Computed values

hydroxylated monoclinic HfO2(-111), with 2.3 terminal OH and 2.3 bridging OH per nm², Hf atom (in Cl3Hf; bonded to 3 Cl, and to 3 O of the surface) of reacted HfCl4 (split into Cl3Hf (on Hf and O) and Cl (on Hf)), coverage 0.76 per nm² | r2SCAN ΔSCF on r2SCAN+rVV10 geometries (remark: not checked against measurements; other products may be lower; less sure for a transition metal in a compound) | hafnium 4f7/2 core-electron binding energy shift (ΔCEBE) from Hf bonded to 4 Cl in gaseous HfCl₄: -2.35 eV | Hf 4f7/2 initial-state shift vs. Hf bound to 4 Cl in HfCl₄(g): -1.12 eV | Hf 4f7/2 final-state shift (screening part only) vs. Hf bonded to 4 Cl in HfCl₄(g): -1.23 eV